Calculated properties

* Ti3P-type Ta$_{3}$Si, dilute Hf impurity: r2SCAN enthalpy of solution of Hf substituting for Si 3.14 eV, solution energy of Hf on the Si site at saturation 3.45 eV, relaxation volume of Hf on the Si site 10.3 Å³, Hf_Si–vacancy binding energy 0.54 eV